The (001) surface of Fe4 Ge1 Ni15 (space group #8) was studied in RPBE (remark: on the second side of (001), C next to Ni, O to Fe and Ni), where its E_ads(dissociated CO2, adjacent fragments, RPBE) equals 0.09 eV.
Within RPBE, the (112) surface of BaPdPtIn2 (space group P4/nmm) (remark: on (112), C next to Ba and Pd, O to Ba, In and Pd) is found to have an E_ads(dissociated CO2, adjacent fragments, RPBE) of 0.28 eV.